{"compound": "diamond cubic Si", "space_group": "Fd-3m", "system": "Zn on Si's site next to Zn on Si's site, charge +1, spin 1/2, about C2h symmetry, nucleus: Si with 4 Si at 2.33 to 2.36 Å, 3.81 Å from the atom with the most spin, mean of 4 alike", "method": "r2SCAN on HSE06 geometries", "remark": "probably depends on the cell's size; sensitive to the k-mesh", "spin density integrated over the atom's Voronoi cell [electrons]": 0.011}
{"compound": "4H-SiC", "space_group": "P63mc", "system": "F on C's site, 4H polytype, charge +2, spin 1/2, on the quasi-cubic site of C, about Cs symmetry, nucleus: Si with 3 C at 1.82 to 1.84 Å, with the most spin, mean of 2 alike", "method": "PBEsol on HSE06 geometries", "remark": "this charge is never the stable one", "spin density integrated over the atom's Voronoi cell [electrons]": 0.198}
{"compound": "monoclinic HfO2", "space_group": "P21/c", "system": "F-on-O substitution adjacent to a C-on-O substitution, charge +2, spin 1/2, on the O site with 3 Hf at a mean 2.08 Å and the O site with 3 Hf at a mean 2.08 Å, about C1 symmetry, nucleus: Hf with 5 O at 2.09 to 2.16 Å, 1 C at 2.20 Å and 1 F at 2.25 Å, 2.2 Å from the atom with the most spin", "method": "PBEsol on HSE06 geometries", "spin density integrated over the atom's Voronoi cell [electrons]": 0.035}